First-principles data

Within PBEsol, Y2Ir4NiGa3 (space group C222) is found to have a density of states within about 0.4 eV of the Fermi level of 0.656 states/eV per atom.

Rh7Pt5 (space group C2/m) was studied in LDA, where its density of states within about 0.4 eV of the Fermi level equals 1.593 states/eV per atom.

Within rev-vdW-DF2, a Pd atom occupying a Cu lattice site (Pd_Cu) (site 2 of 2) in intermetallic La2Cu3Ga (space group Fmmm, #69) (5.56% Pd) is found to have a density of states within about 0.4 eV of the Fermi level of 0.826 states/eV per atom.

Within r2SCAN+SOC, the iridium germanide Ir3Ge (space group I4/mcm, #140) is found to have a density of states within about 0.4 eV of the Fermi level of 0.583 states/eV per atom.

Within HSE06, intermetallic CaCu2Al (space group P63/mmc, #194) (remark: doubtful) is found to have a density of states within about 0.4 eV of the Fermi level of 0.388 states/eV per atom.

Within SCAN+rVV10, Hf substituting for Sc in ScMn2Ga4 (space group I4/mmm) (1 in 4) is found to have a density of states within about 0.4 eV of the Fermi level of 0.500 states/eV per atom, a spin polarisation near the Fermi level of -13.12 %, a net spin moment of the cell of 19.6 μB and a largest spin moment on one atom of 2.844 μB.

A neutral Si-on-Pd antisite in CoPdSi (space group P4/nmm) (24-atom cell) was studied in r2SCAN+rVV10, where its density of states within about 0.4 eV of the Fermi level equals 0.588 states/eV per atom.

A Co atom occupying a Pt lattice site (Co_Pt) (next to 8 Fe, 2 Ni and 2 Pt) in intermetallic Fe4Pt3Ni (space group C2/m, #12) (16.7% Co) was studied in r²SCAN, where its density of states within about 0.4 eV of the Fermi level equals 0.643 states/eV per atom, its spin polarisation near the Fermi level equals -60.93 %, its net spin moment of the cell equals 29.71 μB and its largest spin moment on one atom equals 3.284 μB.